Calculated properties

## D03 Mn3Ga, under uniaxial strain of +1.5% in the [110] direction
PBE results
theoretical VBM–CBM gap: 0.0 eV
experiment: unstrained Mn3Ga (tetragonal DO22, I4/mmm): band gap 0 eV (a metal, no gap)